DFT results

Compound; Symmetry; System; Method; Remark; Highest phonon wavenumber at q = 0 (without LO–TO splitting) [1/cm]
MgSnO3 (magnesium metastannate); P21/m, #11; -0.8% uniaxial strain along [010]; rigid-ion Morse (force field); without LO-TO splitting; 781
LaCuTe; P-6m2; on the lattice of LaPdTe; HSE06; without LO-TO splitting; 162
LaInO3 (lanthanum indate); P21/m, #11; -; PBEsol; without LO-TO splitting; 611
Sn2Ge2SSe3; Pm; -; rVV10; without LO-TO splitting; 231
InTaMg2; P4/mmm, #123; -; HSE06; without LO-TO splitting; 303
Ru2Sc3Al; P4/mmm, #123; -; PBEsol; without LO-TO splitting; 329
Al2MgZn2; I4/mmm, #139; -; PBEsol; without LO-TO splitting; 326
Co4FeGe3; P4/mmm, #123; -; r2SCAN; without LO-TO splitting; 287